Calculations on P at the C position (next to 6 Zr) in Al<sub>4</sub>Zr<sub>3</sub>C<sub>6</sub> [R-3m] (16.7% P) with PBE yield a density of states within about 0.4 eV of the Fermi level of 0.213 states/eV per atom.

With LDA, we obtain for Sc at the Ti position in HfTiGe<sub>2</sub>Si<sub>2</sub> [F222] (16.7% Sc) a density of states within about 0.4 eV of the Fermi level of 0.371 states/eV per atom.

Calculations on N at the C position (site 3 of 3) in Zr<sub>3</sub>Ta<sub>2</sub>C<sub>5</sub> [R-3m] (20% N) with PBEsol yield a density of states within about 0.4 eV of the Fermi level of 0.269 states/eV per atom.

Calculations on a neutral Sn vacancy in Pt2CdSn [P-6m2] (32-atom cell) with LAK yield a density of states within about 0.4 eV of the Fermi level of 0.317 states/eV per atom.

Calculations on a neutral Mo-on-Se antisite (site 1 of 3) in NbMoSSe3 [P3m1] (24-atom cell) with GFN1-xTB (tight binding) (remark: doubtful: it relaxed to a cell whose proportions differ from the given one's by over 8%) yield a density of states within about 0.4 eV of the Fermi level of 0.720 states/eV per atom.

With r2SCAN+D3(BJ), we obtain for P substituting for S in TaMoSSe3 [P3m1] (1 in 4) a density of states within about 0.4 eV of the Fermi level of 0.344 states/eV per atom.

With BLYP, we obtain for the neutral Sn vacancy in half-Heusler AuMnSn (24-atom cell) a density of states within about 0.4 eV of the Fermi level of 0.395 states/eV per atom, a spin polarisation near the Fermi level of -6.04 %, a net spin moment of the cell of 32.42 μB and a largest spin moment on one atom of 4.008 μB.

Calculations on monteponite (cadmium oxide) with LDA (remark: doubtful) yield a density of states within about 0.4 eV of the Fermi level of 0.046 states/eV per atom.

Calculations on In at the Si position (next to 5 Si and 5 W) in W<sub>3</sub>MoSi<sub>8</sub> [Pmmm] (1 in 16) with r²SCAN yield a density of states within about 0.4 eV of the Fermi level of 0.173 states/eV per atom.

Calculations on WMoN<sub>2</sub> [P3m1] with PBE yield a density of states within about 0.4 eV of the Fermi level of 0.394 states/eV per atom.

With PBE, we obtain for Heusler MnNi2Sb [Fm-3m] a density of states within about 0.4 eV of the Fermi level of 0.567 states/eV per atom, a spin polarisation near the Fermi level of -10.13 % and a largest spin moment on one atom of 3.512 μB.

With r²SCAN, we obtain for Li substituting for Mg in eta-MgZn2 [P63/mmc] (8.33% Li) a density of states within about 0.4 eV of the Fermi level of 0.235 states/eV per atom.

Calculations on Al at the Ge position in SnGeSe<sub>4</sub> [P-3m1] (1 in 4) with PBE+D3(BJ) (remark: doubtful) yield a density of states within about 0.4 eV of the Fermi level of 0.299 states/eV per atom.

With PBE, we obtain for Sc3SN2 [Immm] a density of states within about 0.4 eV of the Fermi level of 0.239 states/eV per atom, a Drude plasma energy (mean over directions) of 4.660 eV, a resistivity times mean free path, ρλ (mean over directions) of 15.32 10⁻¹⁶ Ω m² and an energy of mixing from ScS and ScN in the Fm-3m structure of 108.9 meV/atom.

Calculations on Cr_Mo in MoHfSe3Te [P3m1, #156] (1 in 4) with rev-vdW-DF2 (remark: doubtful) yield a density of states within about 0.4 eV of the Fermi level of 0.459 states/eV per atom.

With PBE+D3(BJ), we obtain for CdZnO<sub>2</sub> [Pmmm] (remark: doubtful) a density of states within about 0.4 eV of the Fermi level of 0.029 states/eV per atom.

With PBE, we obtain for the neutral C vacancy (site 6 of 6) in TaSiC<sub>2</sub> [P3m1] (36-atom cell) a density of states within about 0.4 eV of the Fermi level of 0.342 states/eV per atom.

Calculations on Al at the Ge position (next to 1 Ge and 3 Sn) in Ge<sub>3</sub>Sn [P3m1] (1 in 27) with BLYP yield a density of states within about 0.4 eV of the Fermi level of 0.120 states/eV per atom.

Calculations on Ti at the Ta position in Ta<sub>3</sub>CN<sub>2</sub> [R32] (1 in 12) with r2SCAN+SOC yield a density of states within about 0.4 eV of the Fermi level of 0.473 states/eV per atom.

Calculations on Zn at the Al position (site 2 of 5) in WCrAl<sub>10</sub> [P312] (1 in 30) with rev-vdW-DF2 yield a density of states within about 0.4 eV of the Fermi level of 0.281 states/eV per atom.

With LDA, we obtain for B2 NiAl [Pm-3m] a density of states within about 0.4 eV of the Fermi level of 0.430 states/eV per atom.

With rSCAN, we obtain for vanadium at the Ti position in Ti<sub>2</sub>MnCo [Fm-3m] (1 in 16) a density of states within about 0.4 eV of the Fermi level of 0.483 states/eV per atom.

With PBEsol, we obtain for Hf<sub>3</sub>Si<sub>3</sub>P<sub>8</sub> [Imm2] a density of states within about 0.4 eV of the Fermi level of 0.334 states/eV per atom.

Calculations on rock-salt GaAs [Fm-3m] with PBE (remark: doubtful) yield a density of states within about 0.4 eV of the Fermi level of 0.517 states/eV per atom.